DFT results

Formula & Space group & System & Functional & Remark & Result \\
\hline
zinc-blende Si0.5Ge0.5 & F-43m, no. 216 & interstitial Mn atom, an ordered alloy, charge +1, spin 2, about C3v symmetry, nucleus: Si with 4 Ge at 2.39 to 2.46 Å and 1 Mn at 2.52 Å, 2.52 Å from the atom with the most spin, mean of 3 alike & PBEsol on HSE06 geometries & - & spin-up minus spin-down electron count in the atom's Voronoi cell 0.060 electrons \\
α-quartz GeO2 & P3121 & Ti migration by the interstitial mechanism, path: the lowest for long-range travel along one line, charge +4 & DFT (PBEsol) & a rival form or path lies close; not checked against measurements & pressure derivative of the migration barrier, dE_m/dP 0.2 Å³; dE_m/dε for in-plane biaxial strain, (001) plane (ε > 0 in tension) 2 meV/%; smallest signed change in migration barrier per unit tensile strain over all orientations, uniaxial stress along [100] -43 meV/%; max. dE_m/dε over orientations (uniaxial stress ∥ [100], tensile ε > 0) 26 meV/% \\
amorphous ternary oxide containing indium and zinc in a mole ratio of 1 to 2 & - & 11 O atoms (those within 4 Å of the defect) at an O vacancy (charge +2; the missing O was bonded to 1 In and 3 Zn; nearest metals Zn at 2.0 Å, Zn at 2.1 Å, Zn at 2.5 Å, In at 2.8 Å and In at 2.9 Å) & DFT (r2SCAN) & not checked against measurements; a learned potential made the glass; includes a lasting rearrangement of the glass; without the cell's charged background, about 0.2 eV higher per unit of positive charge & average O 1s XPS binding-energy shift (initial-state approximation, referenced to the same atoms without the defect) 0.33 eV \\
Nb2N & P-31m & Hf migration by the vacancy mechanism, on Nb's site, paired with a vacancy of Nb & DFT (r2SCAN) & not checked against measurements & impurity–vacancy binding energy (positive if attractive) 0.01 eV \\
the reaction Al(Me-amd)Cl2* → AlCl2* + Me-amd* on Al/Cu-terminated η2-CuAl(001) (axes b < c < a) & - & Me-amd: N,N'-dimethylacetamidinate & harmonic transition-state theory on optB88-vdW//rev-vdW-DF2 & the same calculation in rev-vdW-DF2 missed its lab check on barriers & log10 of the rate constant of the forward reaction in s⁻¹ at 200 °C 11.2; log10 of the rate constant of the forward reaction in s⁻¹ at 300 °C 11.6; log10 of the rate constant of the forward reaction in s⁻¹ at 400 °C 11.8; log10 of the reverse rate coefficient in s⁻¹ per surface site at 300 °C, for unit coverages of the reacting species 10.8; log10 γ at 300 °C, γ = reaction probability per gas-surface collision 0.0 \\
amorphous SiO2 surface with an OH density of 4.1 nm⁻² & - & etch step (*O)3Si(OH) + HF(g) + HF(g) → (*O)2SiF(OH) + *OH + HF(g) (HF breaking the Si-O back bond, with a second HF as the proton's relay), site with one Si atom initially bonded to four O atoms (1.60, 1.63, 1.64, 1.64 Å), 1.45 nm² surface cell & ωB97M-V//r2SCAN+rVV10 & not checked against measurements; one patch of a glass that a learned potential made; one site of one small amorphous model; the surface is metastable, as it has a lower form & total adsorption energy of both molecules before reaction, negative if bound -1.15 eV \\
1L-WSe2 & - & one impact of a neutral 50 eV Ar atom, at normal incidence, trajectory 1.12 Å from the outermost Se and 1.16 Å from W lying 1.7 Å below the top, 0 K substrate, depths referenced to the uppermost host atom, positive downward, negative above it & r2SCAN molecular dynamics & one trajectory, not a mean & depth of the incident particle at 0.8 fs -3.67 angstrom; depth of the incident particle at 5 fs -3.02 angstrom; depth of the incident particle at 9.2 fs -2.37 angstrom; depth of the incident particle at 13.5 fs -1.72 angstrom; depth of the incident particle at 18.1 fs -1.08 angstrom; depth of the incident particle at 20.2 fs -0.83 angstrom \\
NbSi2 & P6222 & Pt on Nb's site & RPBE on r2SCAN geometries & not checked against measurements & dissolution energy of Pt with elemental bulk Pt and Nb as reference states 1.68 eV \\
a single Sn adatom at a B step (with a triangular microfacet) of Ru(0001) & - & - & r2SCAN+rVV10 & this method missed its lab check on metal adatoms; the slab's magnetism may be an artefact & energy change on adsorbing a free atom at the step's foot (negative if bound) -5.443 eV \\
Cu & Fm-3m, no. 225 & ordered substitutional alloy with Cr occupying 1/16 of the Cu sites, neutral Im-3m Cu15Cr cell, [110] uniaxial tensile loading, all other stresses relaxed to zero & RPBE & - & true axial stress σ_t under 1% tensile strain 1.12 GPa; true axial stress σ_t under 2.5% tensile strain 2.52 GPa; true axial stress σ_t under 5% tensile strain 3.90 GPa; true axial stress σ_t under 6.2% tensile strain 4.18 GPa; true axial stress σ_t under 7.5% tensile strain 4.29 GPa; true axial stress σ_t under 8.8% tensile strain 4.18 GPa \\
amorphous Ga-Zn oxide (Ga:Zn = 1:1) & - & Zn atom (bonded to 4 O at 1.95 to 2.06 Å), defect-free, quenched sample 3 & HSE06 on r2SCAN geometries & such values missed their lab check; a learned potential made the glass & nuclear quadrupole coupling constant C_Q of ⁶⁷Zn 21.0 MHz \\
amorphous In-Ga-Zn oxide (In:Ga:Zn = 4:1:1) & - & In atom (bonded to 6 O; 3.79 Å from the defect) at interstitial H (charge -1; as H on metal; nearest metals Zn at 1.7 Å, In at 1.8 Å, Ga at 2.8 Å, In at 3.3 Å and In at 3.4 Å) & DFT (r2SCAN) & such values missed their lab check, which had only other elements; a learned potential made the glass; usually not the lowest form at this charge; the sign means little, as η is near 1 & C_Q (e²qQ/h) of ¹¹⁵In 146 MHz; η (EFG) 1 \\
OsAl & Pm-3m, no. 221 & Re on the Os site & DFT (r2SCAN) & - & Bader charge on Re -1.54 e; magnetic moment on the Re atom 0 μ_B; relaxation volume 1.3 Å³; minimum Re-Al distance 2.65 angstrom; minimum Re-Os distance 2.94 angstrom \\
the reactant complex of the gas-phase oxidative addition NbCp(CO)3 + SiH2Cl2 → NbH(SiHCl2)Cp(CO)3 & - & singlet & ωB97M-V//ωB97X-D3(BJ) & not checked against measurements & ΔH(298 K) relative to separated reactants -58.4 kJ/mol \\
first transition state in the aqueous cleavage of the Si-C bond of Si(OH)3-CF3 (a cluster model of a low-k film, as made or after a plasma) by F⁻ & - & 3 further explicit waters, etchant at 1 mol/L, associative path; at this point: Si-F forms & B3LYP-D4/C-PCM & - & d(Si–C) for the bond to the leaving group 1.953 angstrom; imaginary frequency (absolute value) 164 cm^-1; Si···F distance for the bond being formed 2.301 angstrom; ∠(incoming group···central atom–leaving group) 180 ° \\
HF/fluorinated α-Al2O3(0001), θ(HF) = 5.8 nm⁻², bridging F before adsorption 15.3 nm⁻² & - & reaction HF(g) → HF(surface, split or whole), surface area of 1.37 nm² per cell & RPBE//r2SCAN+rVV10 & not checked against measurements; a rebuilt layer, which a real surface needn't reach & mean reaction energy between zero coverage and this coverage -0.50 eV; average ΔE of reaction over the coverage range from 4.4 per nm² to the present coverage -0.39 eV \\
clean wurtzite ZnO(10-10) & - & ordered monolayer of the carboxylic acid C12H24O2 (R-COOH → RCOO* + H*, R = undecyl, H* on a surface anion), surface density 2.98 molecules per nm², 1 in each cell & optB88-vdW on rev-vdW-DF2 geometries & not checked against measurements & monolayer formation energy per molecule from the uncoated substrate and the vapor (negative values favorable) -3.61 eV \\
amorphous ternary oxide containing indium and gallium in a mole ratio of 1 to 1 & - & O atom (bonded to 1 In and 2 Ga; 2.86 Å from the defect) at an O vacancy (charge +2; the missing O was bonded to 3 In and 1 Ga; nearest metals In at 2.4 Å, In at 2.4 Å, Ga at 2.5 Å, In at 2.6 Å and Ga at 3.1 Å) & DFT (r2SCAN) & not checked against measurements; a learned potential made the glass; includes a lasting rearrangement of the glass; without the cell's charged background, about 0.2 eV higher per unit of positive charge; with the core hole its sign may differ & initial-state O 1s core-level binding energy shift relative to the O average in the defect-free film 0.06 eV; change in the atom's initial-state O 1s binding energy on introducing the defect 0.34 eV \\
fluorinated m-ZrO2(-111), F areal density 18.0 × 10¹⁴ cm⁻² & - & reaction Zr* + 4 F* + 3 Ga(NMe2)3(g) → Zr vacancy + ZrF(NMe2)3(g) + 3 GaF(NMe2)2(g) at a top Zr atom (originally bonded to 6 F; already out on the surface, 6.4 Å from its lattice site), rebuilt surface structure, A_cell = 1.33 nm² & HSE06-D3(BJ)//r2SCAN+rVV10 & r2SCAN+rVV10 missed its lab check on which materials etch; the last uptake includes an O atom's return to its site; the surface has many rebuilt forms, and lower ones may exist; the surface is metastable, as it has a lower form & ΔE_rxn per atom removed (overall reaction) 3.76 eV \\
the gas-phase oxidative addition Pt(CH3)2(cod) + CH3CH2I → Pt(C2H5)(CH3)2(cod)I & - & cod: 1,5-cyclooctadiene & ωB97X-D3(BJ) & - & entropy of reaction at 298 K and 1 bar -187.2 J/(mol K); change in zero-point energy on reaction 11.6 kJ/mol \\
the reaction Al(CH3)2Cl* → Al(CH3)Cl* + CH3* on Al/Co-terminated CoAl(110) precovered with 3.3 PF3 per nm² & - & 0.91 nm² cell & harmonic transition-state theory on RPBE//rev-vdW-DF2 & an adsorbate has partly split; may be too fast, as any rise to the separated fragments isn't counted; the reactant is unbound in this method, so this means little & log10 of the rate constant of the forward reaction in s⁻¹ at 200 °C 10.4; log10 of the rate constant of the forward reaction in s⁻¹ at 300 °C 10.7; log10 of the rate constant of the forward reaction in s⁻¹ at 400 °C 10.9 \\
interstitial H in amorphous In-Sn oxide (In:Sn = 9:1) & - & 153-atom sample no. 1 & DD-PBE0 & a learned potential made the glass; the activation energy is too high, to judge by measurements on In-Ga-Zn oxides & long-range migration barrier from the lowest-energy site, charge state +1 1.43 eV \\
gas-phase conversion of SiF4 to SiHCl2SiF3 via silylation by SiH2Cl2 with release of HF & - & - & ωB97X-D3(BJ) & - & entropy of reaction at 298 K and 1 bar 5.1 J/(mol K); change in zero-point energy on reaction -3.1 kJ/mol \\
surface reaction (CH3)2NNH2(ads) → N(CH3)2(ads) + NH2(ads) on PF3-covered Ir(111) (2.9 PF3 per nm²) & - & in-plane cell area 1.03 nm² & harmonic transition-state theory on RPBE//rev-vdW-DF2 & may be too fast, as any rise to the separated fragments isn't counted & log10 of the rate constant of the forward reaction in s⁻¹ at 200 °C 11.2; log10 of the rate constant of the forward reaction in s⁻¹ at 300 °C 11.6; log10 of the rate constant of the forward reaction in s⁻¹ at 400 °C 11.8 \\